Within SCAN+rVV10, the AuBa2O2Br(11-20) surface (R-3m) (t_film = 6.4 Å) is found to have an ionisation energy of 3.78 eV.
Within hybrid DFT (HSE06), the (001) surface of ZnTa2O6 (P42/mnm) (4.6 Å film) is found to have an ionisation energy of 9.03 eV.
Within DFT (PBEsol), the AlCuSeTe(010) surface (Cc) (t_film = 16.3 Å) is found to have an ionisation energy of 5.22 eV.
Within DFT (r2SCAN), a sheet of Hf2ZrS4Se2 is found to have an ionisation energy of 6.29 eV.
Within vdW-DF3-opt1, the ordered InSe0.5S0.5(110) surface (Pmn21) (t_film = 7.6 Å) is found to have an ionisation energy of 5.81 eV.
Within HLE17, the (110) surface of Rb2HgO2 (I4/mmm) (11.6 Å film) is found to have an ionisation energy of 4.95 eV.
Within rMS-RPBEl, a zirconium substitutional on titanium (Zr_Ti) in a sheet of TiCl2 (titanium chloride) (sublattice concentration 1/12) is found to have an ionisation energy of 4.06 eV.
A free-standing 2D crystal of YHBrI was studied in hybrid DFT (HSE06) (remark: doubtful), where its ionisation energy equals 6.74 eV.